Computed values

With HSE06, we obtain for Mg₂Hg₂ZnS₅ (space group R3m, #160) a volume per atom of 23.4 Å³ per atom.

With HSE06, we obtain for CmS2 (space group P21/m) (+1.6% uniaxial strain along [001], other dimensions held) a calculated band gap Eg of 0.00 eV.

Calculations on HfCoNi₄ (space group F4̄3m, #216) with PBEsol yield a magnetic moment of 0.37 μB/atom.

With MACE-MPA-0 (machine-learned potential), we obtain for BaSrCo₄C₄ (space group I422, #97) (remark: without LO-TO splitting) a top zone-centre optical mode of 864 cm^-1.

With r²SCAN, we obtain for Ti₂CrIr₂CuGa₂ (space group Fmm2, #42) a volume per atom of 14.0 Å³ per atom.

With BEEF-vdW, we obtain for PbHgTe₂ (space group P4/mmm, #123) a volume per atom of 33.3 Å³ per atom.

With PBEsol, we obtain for Ni₂CrAl₃O₈ (space group R3̄m, #166) a volume per atom of 9.5 Å³ per atom.

With HSE06, we obtain for Cu₂ZnCdGa₂S₆ (space group P1, #1) (+2.4% biaxial strain parallel to (001)) a lattice parameter a of 6.824 Å, a unit-cell edge length b of 6.824 Å, a c-axis lattice parameter of 6.618 Å, a mass per unit volume of 4.234 g/cm^3, a mean nearest-neighbour (NN) spacing of 2.326 Å and a shortest bond length from Cd to its first coordination sphere of 2.489 Å.

Calculations on Y₄Hf₃Zr₃O₁₈ (space group Cm, #8) (7.5 GPa) with DD-r2SCANH yield a calculated Eg (direct) of 5.319 eV.

Calculations on CaAg₂Ga₃ (space group P6/mmm, #191) with r²SCAN yield an electronic density of states near the Fermi level (within about 0.2 eV) of 0.260 states/eV per atom.

With SevenNet-0 (machine-learned potential), we obtain for KSbSe₂ (space group P4/mbm, #127) (remark: without LO-TO splitting) a top zone-centre optical mode of 171 cm^-1.

Calculations on V₂Mn₃Co (space group R3̄m, #166) with LDA yield an electronic density of states near the Fermi level (within about 0.2 eV) of 1.165 states/eV per atom.

With PBEsol, we obtain for HfSn₂ (space group P6₄22, #181) an E_form of -0.38 eV atom⁻¹.

With PET-OMat-S (machine-learned potential), we obtain for Y2NiGe3 (space group P6/mmm) (-1.5% biaxial strain in the (11-20) plane) a volume per atom of 19.4 Å³ per atom.

With HISS, we obtain for CoPdCu₄Zn₆ (space group I4/mmm, #139) an electronic density of states near the Fermi level (within about 0.4 eV) of 0.211 states/eV per atom.

Calculations on PtCd₈ (space group I4/mmm, #139) with LDA yield an electronic density of states near the Fermi level (within about 0.2 eV) of 0.360 states/eV per atom.

With LDA, we obtain for MnRu₃Al₂ (space group P4/mmm, #123) (remark: not the ground state; doubtful) a magnetocrystalline anisotropy energy E_MCA (positive favors an easy axis) of -0.017 meV/atom and a volumetric magnetocrystalline anisotropy Kmc (positive for easy axis, negative for easy plane) of -0.211 MJ/m³.

Calculations on Pt4NiAg (space group P4/mmm) (spins alternating (001) planes) with r²SCAN yield a lattice parameter a of 2.751 Å, a c-axis lattice parameter of 11.81 Å, a mass per unit volume of 17.60 g/cm^3 and a mean nearest-neighbour (NN) spacing of 2.677 Å.

Calculations on Fe₅BGe₂ (space group I4/mcm, #140) with PET-OMat-S (machine-learned potential) yield an elastic modulus C44 of 43.86 GPa, a polycrystalline Poisson's ratio ν (Hill average) of 0.293, a polycrystalline longitudinal elastic wave velocity vl of 5.129 km s⁻¹, a polycrystalline shear wave velocity of 2.776 km s⁻¹ and an elastic Debye temperature θD of 411.2 K.

Calculations on MgSc₃Se (space group Cmcm, #63) with SevenNet-l3i5 (machine-learned potential) (remark: doubtful: it relaxed to a cell whose proportions differ from the given one's by over 8%) yield a lowest ω_opt(Γ) (< 0 if imaginary) of 50.83 cm^-1.

With PBEsol, we obtain for TiNb₃Co₈Al₄ (space group Pm3̄m, #221) an E_form of -0.49 eV atom⁻¹.

Calculations on MgY₂Ni₉ (space group R3m, #160) (-0.75% biaxial strain parallel to (101̄0)) with SevenNet-0 (machine-learned potential) yield a volume per atom of 13.8 Å³ per atom.

With HSE06, we obtain for Nb₃MoAl₂C₂ (space group P3m1, #156) an electronic density of states near the Fermi level (within about 0.2 eV) of 0.302 states/eV per atom, a Hill-averaged shear modulus GH of 126.9 GPa, an E_Hill of 312.9 GPa, an elastic modulus C11 of 345.6 GPa, an elastic modulus C12 of 91.82 GPa and an elastic modulus C13 of 142.7 GPa.

Calculations on Ba₂RuCoO₆ (space group Fm3̄m, #225) with r²SCAN yield a magnetic moment of 0.67 μB/atom.